β-Ga2O3 (C2/m), K on Ga's site, charge -1, spin 1/2, on the Ga site with 6 O at a mean 2.00 Å, about C1 symmetry, nucleus: O with 3 Ga at 1.85 to 1.97 Å, 2.5 Å from the atom with the most spin / HSE06 (remark: this charge is never the stable one) / net p spin on the atom (in its PAW sphere): 0.107 electrons
HZO (Pc), Al on the Zr site paired with La on the Hf site (AlZr–LaHf), polar orthorhombic phase, Hf and Zr in alternate (001) planes, charge -1, spin 1/2, about C1 symmetry, nucleus: O with 2 Hf at 2.04 to 2.14 Å and 1 Zr at 2.16 Å, 4.6 Å from the atom with the most spin / HSE06 (remark: this charge is never the stable one) / net p spin on the atom (in its PAW sphere): 0.023 electrons
hafnon (hafnium orthosilicate), Al on the Si site paired with a Si-on-Hf antisite defect (AlSi–SiHf), charge 0, spin 1/2, about C1 symmetry, nucleus: O with 1 Si at 1.78 Å and 1 Al at 1.87 Å, with the most spin / HSE06 (remark: a lower, rearranged state exists) / net p spin on the atom (in its PAW sphere): 0.441 electrons
hafnium dioxide (Pca2₁), native O interstitial paired with a native O interstitial (Oᵢ–Oᵢ), charge -1, spin 1/2, about C1 symmetry, nucleus: O with 3 Hf at 2.03 to 2.29 Å, 4.03 Å from the atom with the most spin / HSE06 (remark: this charge is never the stable one; the electron may be partly the host's own) / net p spin on the atom (in its PAW sphere): 0.021 electrons
wurtzite aluminum nitride (P6₃mc), Ag on the Al site (AgAl), charge -1, spin 1/2, about C3v symmetry, nucleus: N with 4 Al at 1.91 Å, 5.19 Å from the atom with the most spin / HSE06 / net p spin on the atom (in its PAW sphere): 0.018 electrons
baddeleyite (zirconium oxide), La on the Zr site paired with N on the O site (LaZr–NO), charge +3, spin 1/2, on the O site with 3 Zr at a mean 2.09 Å, about C1 symmetry, nucleus: O with 4 Zr at 2.11 to 2.29 Å, 2.56 Å from the atom with the most spin / HSE06 / net p spin on the atom (in its PAW sphere): 0.013 electrons
α-quartz GeO2 (P3121), Hf on Ge's site next to a vacancy of O, charge +1, spin 1/2, about C1 symmetry, nucleus: O with 2 Ge at 1.74 Å, 4.43 Å from the atom with the most spin / HSE06 (remark: this charge is never the stable one) / net p spin on the atom (in its PAW sphere): 0.005 electrons
alpha-Al2O3 (R-3c), La on Al's site next to interstitial H, charge 0, spin 1/2, about C1 symmetry, nucleus: O with 3 Al at 1.86 to 1.92 Å, 1 H at 2.01 Å and 1 La at 2.49 Å, 2.01 Å from the atom with the most spin / HSE06 (remark: this charge is never the stable one) / net p spin on the atom (in its PAW sphere): 0.062 electrons
wurtzite gallium(III) nitride, Mn on the Ga site paired with a Ga-site vacancy (MnGa–VGa), charge 0, spin 5/2, about Cs symmetry, nucleus: N with 3 Ga at 1.92 to 1.93 Å, 3.86 Å from the atom with the most spin, mean of 2 alike / HSE06 (remark: may be spin-contaminated) / net p spin on the atom (in its PAW sphere): 0.533 electrons
rock salt magnesia, Li on the Mg site paired with N on the O site (LiMg–NO), charge +3, spin 1/2, about Cs symmetry, nucleus: N with 2 O at 1.36 Å, 1 Li at 1.86 Å and 3 Mg at 2.34 to 2.46 Å, part of the defect and with the most spin / HSE06 / net p spin on the atom (in its PAW sphere): 0.455 electrons